Simulation summary

| crystal | symmetry | case | theory | defect formation energy [eV] |
|---|---|---|---|---|
| Ti2GeSiO8 | C2 | neutral O vacancy (site 2 of 4), 24-atom cell, from the pure elements | r2SCAN | 5.74 |
| trigonal WSiC2 | #156 | V_W^{0} center (site 2 of 2), 32-atom cell, from the pure elements | PBEsol | 2.83 |